Task: estimate the r²SCAN+rVV10 result for the reaction O-H* + HfCpCl3 → O-HfCl3* + CpH (HfCpCl3 = trichloro(cyclopentadienyl)hafnium) at a full inhibitor layer of aniline (bound by aniline + OH* → C6H6N* + H2O; 4.2 per nm²) on amorphous HfO₂ with 6.7 OH/nm² (supercell area of 1.19 nm²) (remark: not checked against measurements; a surface atom is drawn up, over an unknown barrier; from a constrained structure, not a true saddle; one patch of a glass that a learned potential made; the inhibitors move aside, over an unknown barrier).
Answer: E_TS relative to the separated reactants 3.14 eV, activation barrier from the adsorbed state 3.74 eV and inhibitor-induced shift in transition-state energy (inhibited minus uninhibited surface, each at its best site) 4.38 eV

Task: estimate the optB88-vdW//r²SCAN+rVV10 result for the reaction HfCl4 → HfCl3* + Cl* at a full inhibitor layer of 1-octanethiol (bound by OctSH → C8H17S* + ½ H2; 6.1 per nm²), less one molecule per cell, on pristine W(110) (supercell area of 1.48 nm²) (remark: not checked against measurements; the inhibitors move aside, over an unknown barrier).
Answer: ΔE, separated reactants → adsorbed products -0.12 eV

Q: What does transition-state theory on r²SCAN+rVV10 give for the reaction F* + Hf(NEtMe)4 → NEtMe* + HfF(NEtMe)3 (Hf(NEtMe)4 = tetrakis(ethylmethylamido)hafnium) on TiN(111) capped with a complete F layer in place of the next N layer (0.93 nm² surface unit cell, gas-phase pressure of 10 Pa) (remark: this method missed its lab check on sticking probabilities; a higher saddle may lie on the way; a structure isn't fully relaxed; crowded by its periodic images)?
A: The log10 of the site-normalised net rate (s⁻¹) at 150 °C, parallel reactions not considered is -17.6, the log10 of the site-normalised net rate (s⁻¹) at 250 °C, parallel reactions not considered is -15.4, the log10 of the site-normalised net rate (s⁻¹) at 350 °C, parallel reactions not considered is -13.8 and the log10 of the site-normalised net rate (s⁻¹) at 450 °C, parallel reactions not considered is -12.7.

Task: estimate the r²SCAN+rVV10 result for the reaction Ru(acac)3 → C15H20O6Ru* + H* (by C-H scission; Ru(acac)3 = tris(acetylacetonato)ruthenium) at a full inhibitor layer of acetic acid (bound by AcOH → C2H3O2* + ½ H2; 7.6 per nm²) on pristine Ru(0001) (supercell area of 1.57 nm²) (remark: the inhibitors move aside, over an unknown barrier).
Answer: d_TS(C–H), reacting atoms 1.69 angstrom, d_TS(H–Ru), reacting atoms 1.98 angstrom and d_TS(C–Ru), reacting atoms 3.60 angstrom

Q: What does HSE06-D3(BJ)//r²SCAN+rVV10 give for the reaction Ge-H* + Ru(EtCp)2 → Ge-Ru(EtCp)* + EtCpH (Ru(EtCp)2 = bis(ethylcyclopentadienyl)ruthenium) on H-passivated Ge(100)-2×1 with each dimer atom bonded to one H (supercell area of 1.28 nm²) (remark: not checked against measurements)?
A: The ΔE, separated reactants → adsorbed products is 0.55 eV, the overall energy change of reaction from isolated reactants to isolated products is 1.80 eV and the energy required to desorb the gaseous product is 1.25 eV.

Q: What does transition-state theory on optB88-vdW//r²SCAN+rVV10 give for (1-ethyl-1,4-cyclohexadiene)(ethylbenzene)ruthenium adsorbed on a full inhibitor layer of acetic acid (bound by AcOH → C2H3O2* + ½ H2; 6.7 per nm²) on pristine Cu(111) (supercell area of 1.48 nm²) (remark: not checked against measurements; with estimated vibrations)?
A: The log10 of the molecular desorption rate constant in s⁻¹ at 150 °C is 11.1 and the log10 of the molecular desorption rate constant in s⁻¹ at 250 °C is 12.7.

Q: What does HSE06-D3(BJ)//r²SCAN+rVV10 give for HfCl4 adsorbed on a full inhibitor layer of (dimethylamino)trimethylsilane (bound by SiMe3(NMe2) + H* → SiC3H9* + C2H7N; 2.8 per nm²), less one molecule per cell, on wurtzite CoO(0001) with 5.7 bridging OH per nm² (a model of cobalt's native oxide) (1.40 nm² cell) (remark: not checked against measurements)?
A: The energy of molecular adsorption, with negative values meaning bound is -3.59 eV.

Task: estimate the rev-vdW-DF2//r²SCAN+rVV10 result for a full inhibitor layer of aniline (bound by aniline + OH* → C6H6N* + H2O) on GaN(0001) with 0.75 ML OH + 0.25 ML H₂O on the surface Ga atoms (1.05 nm² supercell, coverage of 2.9 molecules/nm²) (remark: r2SCAN+rVV10 missed its lab check on layers' densities and losses; sensitive to the site; some protons have moved; the slab has a lower form; this layer may not form).
Answer: mean ΔE_rxn per molecule 0.12 eV

Task: estimate the r²SCAN+rVV10 result for the reaction Mo(NMe2)4 → Mo(NMe2)3* + NMe2* (Mo(NMe2)4 = tetrakis(dimethylamido)molybdenum) on native oxide of tungsten, modeled as amorphous WO₃ with 4.1 OH per nm² (supercell area of 1.46 nm²) (remark: not checked against measurements; one patch of a glass that a learned potential made).
Answer: ΔE, separated reactants → adsorbed products -2.12 eV

Task: estimate the transition-state theory on ωB97M-V//r²SCAN+rVV10 result for the reaction Mo(CO)6 → Mo(CO)5* + CO on NH₂-terminated α-cristobalite SiO₂(101) (4.9 NH₂/nm²) (1.63 nm² surface unit cell, gas-phase pressure of 10 Pa) (remark: r2SCAN+rVV10 missed its lab check on sticking probabilities; the slab has a lower form; the surface is metastable, as it has a lower form).
Answer: Arrhenius activation energy for reaction from the adsorbed state (250 °C) 1.12 eV, common logarithm of the forward reaction rate coefficient (per second, from the adsorbed state) at 250 °C 1.9, log k_b (base 10, backward reaction, s⁻¹) at 250 °C 5.1 and log10 γ (γ = reaction probability per collision) at 250 °C -10.7

Q: What does r²SCAN+rVV10 give for the reaction [C6H5O3P]H* + MoCl5 → [C6H5O3P]MoCl4* + HCl at a full inhibitor layer of phenylphosphonic acid (bound by PhPO3H2 + OH* → PC6H6O3* + H2O; 3.6 per nm²) on amorphous Al₂O₃ with 7.2 OH/nm² (supercell area of 1.11 nm²) (remark: not checked against measurements; one patch of a glass that a learned potential made; the slab has a lower form)?
A: The E_TS relative to the separated reactants is 1.11 eV and the activation barrier from the adsorbed state is 2.06 eV.

Task: estimate the HSE06-D3(BJ)//r²SCAN+rVV10 result for the reaction O-[C3H9Si]* + HfCl4 → O-HfCl3* + [C3H9Si]Cl at a full inhibitor layer of (dimethylamino)trimethylsilane (bound by SiMe3(NMe2) + H* → SiC3H9* + C2H7N; 3.4 per nm²) on Si(100)-(2×1), with one OH and one H on each dimer, and every OH on the same side of the row (1.18 nm² cell) (remark: not checked against measurements; from a constrained structure, not a true saddle).
Answer: E_TS relative to the separated reactants 2.94 eV and activation barrier from the adsorbed state 3.35 eV